Calculated properties

- CoGeH$_3$ (space group Cmcm), pressurized to 4 GPa: r²SCAN+rVV10 atomic volume 8.0 Å^3/atom
- W$_2$MoReS$_8$ (space group P3m1), ε$_{biax}$ = -0.8% in the (0001) plane: GFN1-xTB (tight binding) (remark: doubtful: it relaxed to a cell whose proportions differ from the given one's by over 8%) atomic volume 17.0 Å^3/atom